{"formula": "interstitial N at the (011) twin grain boundary in C54-phase TiSi₂", "case": "most stable interstitial site, one solute atom per 1.13 nm², with a the shortest axis and c the longest", "xc": "r²SCAN", "remark": "not checked against measurements", "ΔE_seg (bulk interstitial reference in TiSi₂, negative = segregation favored) [eV]": -0.31}
{"formula": "interstitial H at the coincidence interface of C54 TiSi2(001) with Si-terminated 3C-SiC(111)", "case": "most stable interstitial site, one solute atom per 0.59 nm², matched at 3:7 surface cells, rotated by 10.7°, SiC strained by 1.6% and 1%, with a the shortest axis and c the longest", "xc": "r²SCAN", "remark": "not checked against measurements; an idealized interface, with no sites tried inside the SiC", "ΔE_seg (bulk interstitial reference in TiSi₂, negative = segregation favored) [eV]": -0.29}
{"formula": "interstitial O at the metastable form of the coincidence interface of C54 TiSi2(001) with N-terminated TiN(111)", "case": "one solute atom per 1.38 nm², matched at 7:19 surface cells, rotated by 4.2°, TiN strained by -3.1% and -3.6%, with a the shortest axis and c the longest", "xc": "r²SCAN", "remark": "not checked against measurements; an idealized interface, with no sites tried inside the TiN; the clean interface may be only metastable", "interstitial segregation energy from bulk TiSi₂ at the lowest-energy segregation site (negative if exothermic) [eV]": -2.66}